Calculated properties

Within DFT (r2SCAN), FeCoPt2 [P4/mmm] is found to have a 3d-projected electron count per Fe site in the occupied bands of 6.5, an occupied Fe 3d band centre relative to EF of -3.63 eV, a 3d-projected electron count per Co site in the occupied bands of 7.7, an occupied Co 3d band centre relative to EF of -2.49 eV, a 5d-projected electron count per Pt site in the occupied bands of 9.0 and an occupied Pt 5d band centre relative to EF of -3.75 eV.
Within DFT (r2SCAN), CoY2Si2 [C2/m, No. 12] is found to have an Y 4d projected DOS at the Fermi level (states/eV per Y atom) of 0.61, a Co 3d projected DOS at the Fermi level (states/eV per Co atom) of 0.76 and a Si 3p projected DOS at the Fermi level (states/eV per Si atom) of 0.21.
In3AuY3Ge2 [P-62m, No. 189] was studied in DFT (r2SCAN), where its mean ε2 over 800–2500 nm (interband only, no Drude term) equals 35.
The 121Sb nuclear gamma resonance (NGR) spectrum of Tl3SbCl6 [P21/c, No. 14] was studied in r2SCAN+rVV10, where its Sb isomer shift relative to InSb equals -10.66 mm/s, its e²qQ for Sb equals 0.50 mm/s, its Sb-site Vzz equals -1.14 ×10²¹ V/m² and its antimony electric field gradient (EFG) asymmetry parameter equals 0.19.